DFT results

Formula & Space group & Method & Remark & Magnetic moment [μB per atom] \\
\hline
HfNi$_{2}$ZnSb$_{2}$ & #160 & DFT-PBE & - & 0.0 \\
TaFe$_{2}$Ir & #216 & DFT-r2SCAN & - & 1.4 \\
NaCaY$_{2}$F$_{9}$ & #173 & DFT-r2SCAN & - & 0.0 \\
RuV$_{2}$O$_{6}$ & #136 & r2SCAN+U & - & 0.4 \\
calcium tetraborate (CaB$_{4}$O$_{7}$) & #5 & DFT-r2SCAN & - & 0.0 \\
sodium europium molybdate (NaEuMo$_{2}$O$_{8}$) & #82 & DFT-r2SCAN & the magnetic order is undecided & 0.5 \\
molybdenum trifluoride (MoF$_{3}$) & #167 & r2SCANh & - & 0.0 \\
Cu$_{4}$NiSi$_{2}$S$_{7}$ & #5 & DFT-PBE & - & 0.0 \\
Nd2(O2)3 & P6/m & DFT-r2SCAN & 4f moments left out & 0.0 \\
SrTh2O4(O2) & P63/mmc & DFT-r2SCAN & - & 0.0 \\
Os2Zn2In & I4/mmm & DFT-r2SCAN & - & 0.0 \\
CaThN$_{2}$ & #166 & HSE06+D3 & - & 0.0 \\
Ba2CuSbO6 & Fm-3m & DFT-r2SCAN & - & 0.0 \\
copper(I) hexafluoroantimonate (CuSbF$_{6}$) & #148 & r2SCAN+rVV10 & - & 0.0 \\
Cu2ScAlS4 & I-4 & DFT-r2SCAN & - & 0.0 \\
P$_{4}$S$_{14}$ & #1 & r2SCAN+D4 & - & 0.0 \\
RbFeO2 & P63/mmc & DFT-r2SCAN & - & 0.0 \\
SrPa$_{2}$O$_{6}$ & #162 & DFT-r2SCAN & - & 0.0 \\
CsRuO3 & Pbcm & DFT-r2SCAN & - & 0.2 \\
Ag$_{2}$PbP$_{2}$ & #63 & r2SCAN+rVV10 & - & 0.0 \\
NaTl-type LiGa & - & DFT-PBE & - & 0.0 \\
P2S19 & R3 & r2SCAN+D4 & - & 0.0 \\
cobalt(II) sulfide (CoS) & #225 & DFT-r2SCAN & - & 0.0 \\
Bi$_{2}$CuCoO$_{6}$ & #146 & r2SCAN+rVV10 & - & 0.2 \\
β-Fe2O(PO4) & I41/amd & r2SCAN+rVV10 & - & 0.0 \\
Cu$_{2}$BeS$_{2}$ & #21 & DFT-HSE06 & - & 0.0 \\
MgHfN$_{2}$ & #166 & r2SCAN+rVV10 & - & 0.0 \\
Ca$_{2}$CrN$_{3}$ & #2 & DFT-r2SCAN & - & 0.0 \\
ThSbAs & P4/nmm & DFT-PBE & - & 0.0 \\
Cs$_{2}$NiAs$_{2}$ & #14 & DFT-r2SCAN & - & 0.1 \\
ScFeH$_{7}$ & #160 & DFT-PBE & - & 0.0 \\
Mg2MnWO6 & P21/c & r2SCAN+U & - & 0.0 \\